DFT results

Formula & Symmetry & Case & Theory & Remark & Result & experimental value \\
\hline
Si$_{4}$TiV & #22 & - & MS2 & - & mean density of states in a window of roughly ±0.2 eV centred on E$_{F}$ 0.320 states/eV per atom & - \\
In2Ga2SSe3 & P3m1 & +2.4% biaxial strain in the (0001) plane & PBE+D3(BJ) & doubtful: the gap is so narrow that the bands may be inverted & direction-averaged hole mass m$_{h}$ (harmonic mean) 0.282 m_e & - \\
F$_{9}$LaSc$_{2}$ & #65 & - & DFT (PBEsol) & - & minimum optical phonon frequency ω$_{min}$ at the Γ point (imaginary modes negative) -159.4 cm-1; orientationally averaged electronic relative permittivity ε$_{r}$,∞ 2.166; n$_{avg}$ (long-wavelength limit, mean over directions) 1.472 & - \\
LuO$_{3}$Sc & #164 & - & SevenNet-0 (machine-learned potential) & - & minimum optical phonon frequency ω$_{min}$ at the Γ point (imaginary modes negative) 67.03 cm-1 & - \\
stishovite (silica) & #136 & - & PET-OMat-S (machine-learned potential) & - & bulk modulus B$_{0}$ 266 GPa & bulk modulus = 306 GPa (stishovite, isothermal) \\
Ru$_{2}$Ta$_{3}$ & #123 & (100)-plane biaxial strain: -0.5% & DFT (PBEsol) & - & lattice parameter c 15.60 angstrom; volumetric mass density 15.55 g cm⁻³; mean nearest-neighbor separation 2.737 angstrom; shortest Ru–neighbor distance in the first coordination shell 2.714 angstrom; distance from ruthenium to the furthest atom in its first coordination sphere 3.252 angstrom; out-of-plane strain ε$_{⊥}$ for the (100) orientation 1.039 % & - \\
Fe$_{3}$Ni$_{4}$ & #12 & (100)-plane biaxial strain: -3% & DFT (PBE) & - & lattice parameter a 11.18 angstrom; cell length b 2.451 angstrom; lattice parameter c 6.001 angstrom; volumetric mass density 8.717 g cm⁻³; mean nearest-neighbor separation 2.445 angstrom; shortest Fe–neighbor distance in the first coordination shell 2.442 angstrom & - \\
CdPb$_{3}$SeTe$_{3}$ & #47 & -1.2% uniaxial strain parallel to [010] & PET-OMat-S (machine-learned potential) & - & strain energy per atom 1.264 meV per atom; uniaxial normal stress (compression negative) -1.084 GPa & - \\
titanium nitride & #194 & +1% uniaxial strain parallel to [11$\bar{2}$0] & CHGNet 0.3.0 (machine-learned potential) & - & strain energy per atom 0.596 meV per atom; uniaxial normal stress (compression negative) 1.886 GPa & - \\
CuGeIn$_{2}$O$_{6}$ & #187 & (11$\bar{2}$0)-plane biaxial strain: -1.5% & DFT (LDA) & - & lattice parameter a 3.391 angstrom; lattice parameter c 11.22 angstrom; volumetric mass density 6.690 g cm⁻³; mean nearest-neighbor separation 1.903 angstrom; shortest In–neighbor distance in the first coordination shell 2.104 angstrom; distance from indium to the furthest atom in its first coordination sphere 2.355 angstrom & - \\
ruthenium & #225 & - & DFT (PBE) & - & mean density of states in a window of roughly ±0.2 eV centred on E$_{F}$ 1.114 states/eV per atom; E − E$_{hcp}$ 118.5 meV per atom & - \\
wurtzite aluminum antimonide & #186 & - & hybrid DFT (HSE06) & - & computed smallest direct gap 1.576 eV & AlSb (phase not stated): smallest direct gap = 2.38 eV (25 K) \\